Computed values

| compound | symmetry | method | volume [Å³/atom] |
|---|---|---|---|
| CsAuF6 | R-3 | PBEsol | 18.3 |